First-principles data

Calculations on the tetragonal Co<sub>2</sub>NiCu<sub>2</sub> (110) surface (I4mm) (thickness t = 3.5 Å) with PBEsol yield a magnetic moment of 0.86 μB per atom.

With SevenNet-l3i5 (machine-learned potential), we obtain for orthorhombic Bi<sub>4</sub>Se<sub>3</sub>O<sub>4</sub> (Amm2) a shear modulus (VRH average) of 13.67 GPa, an E<sub>VRH</sub> of 38.65 GPa, a ν (Hill average) of 0.414, a v<sub>L</sub> (polycrystal) of 3.301 km s⁻¹, a S-wave velocity of the polycrystalline material of 1.267 km s⁻¹ and a Debye temperature from elastic constants of 157.2 K.

With r²SCAN+SOC, we obtain for the monoclinic SrGeN<sub>2</sub> (001) surface (P2<sub>1</sub>/c) (thickness t = 7.9 Å) a valence band maximum below the vacuum level of 3.34 eV.

With r2SCAN, we obtain for the monoclinic ordered Tl<sub>2</sub>S<sub>0.5</sub>Se<sub>0.5</sub> (010) surface (C2/m) (thickness t = 8.7 Å) a γ<sub>surf</sub> of 0.25 J/m^2.